DFT results

| Formula | Symmetry | Case | Method | Result |
|---|---|---|---|---|
| Mg3Zn2CdSe6 | P31m | - | DFT (PBEsol) | static permittivity 8.9 |
| CdSbS2Br | C2/m | -3% uniaxial strain along [100] | DFT (PBEsol) | energy relative to the unstrained cell 2.975 meV/atom; uniaxial stress, positive in tension -1.314 GPa |